* NaBa2RuO6 (Fm-3m), (110) surface, 8.7 Å film: r2SCAN+rVV10 work function 4.84 eV
* MgS2 (Pa-3), (001) surface, 9.1 Å film: LAK (remark: doubtful: it includes the strain energy of another functional's geometry) surface energy 0.48 J/m²
* L12 Pd3Sn (#221), Pd-site Mn, substitution level 1/24: DFT (r2SCAN) (remark: doubtful: the moment doesn't fit the electron count, so bands are partly filled on this k-mesh) calculated gap between filled and empty levels 0.000 eV
* Mg2B (#164), (11-20) surface, t_film = 7.8 Å: hybrid DFT (HSE06) calculated band gap 0.00 eV
* hexagonal VB2, neutral N interstitial, 24-atom simulation cell, B-rich chemical potentials: DFT (r2SCAN) formation energy 5.14 eV
* ScZn2Ga2 (#139): hybrid DFT (HSE06) (remark: doubtful: it includes the strain energy of another functional's geometry) formation energy -0.35 eV per atom
* Fe3Al2Ge (#194), (10-10) surface, t_film = 12.6 Å: DFT (PBEsol) work function 4.47 eV
* TlPtAsO6 (#149), (11-20) surface, t_film = 10.2 Å: HSE12s calculated band gap 1.89 eV
* Mg2Pd8Zn (#65), Mg-site In, substitution level 1/6: r2SCAN+SOC (remark: doubtful: it includes the strain energy of another functional's geometry) substitution energy -0.02 eV
* Hf2RhAu3 (#99), (110) surface, t_film = 4.9 Å: TM work function 4.48 eV
* behoite (BeH2O2), O-site P (site 2 of 2), substitution level 1/16: hybrid DFT (HSE06) (remark: doubtful: the result may have an error that comes from the set-up or the analysis) largest spin moment on one atom 0.115 μB
* D022 VPt3, Pt-site Li (site 2 of 2), substitution level 1/24: DFT (r2SCAN) substitution energy -0.05 eV
* Ti2Se (#12), (100) surface, t_film = 13.7 Å: DFT (r2SCAN) surface energy 1.01 J/m²
* PdAuCu3 (C2/c): DFT (r2SCAN) shortest distance between two atoms 2.559 Å
* Hf5In (#123), (110) surface, t_film = 8.8 Å: DFT (r2SCAN) density of states within about 0.2 eV of the Fermi level 1.039 states/eV per atom
* IrNi5Zn4 (#123), (101) surface, t_film = 10.4 Å: DFT-LDA density of states within about 0.2 eV of the Fermi level 0.774 states/eV per atom
* TaWNb2Si4P4 (I4mm): rVV10 density of states within about 0.4 eV of the Fermi level 0.242 states/eV per atom
* Mg2SbAsSe6 (#146): CAM-B3LYP median energy of the optical transitions 8.607 eV
* Mg4La2NiAu (#38), (110) surface, t_film = 9.7 Å: DFT (r2SCAN) density of states within about 0.2 eV of the Fermi level 0.715 states/eV per atom
* Hf3Sn2S2Se8 (#164), Sn-site Ga, substitution level 1/6: DFT (r2SCAN) (remark: doubtful: it includes the strain energy of another functional's geometry) substitution energy 0.71 eV
* InGaSb2 (#122), (110) surface, t_film = 8.9 Å: PET-MAD-S 1.6+D3(BJ) (machine-learned potential) surface energy 0.62 J/m²
* In5Cl3I2 (#12), (010) surface, t_film = 7.2 Å: hybrid DFT (HSE06) (remark: doubtful: the cell's symmetry or starting geometry may have kept it from a lower structure) mean distance to the nearest neighbour 2.887 Å, distance between the film's outermost nuclei 6.404 Å, shortest distance between two atoms 2.661 Å
* B2 OsAl, (110) surface, t_film = 10.6 Å: HSEsol density of states within about 0.2 eV of the Fermi level 0.681 states/eV per atom
* MgBeZnTe3 (#156), neutral Be on the Zn site, periodic cell with 24 atoms: PBEsol+D4+SOC calculated widest gap near the Fermi level 1.592 eV, calculated gap between filled and empty levels 1.592 eV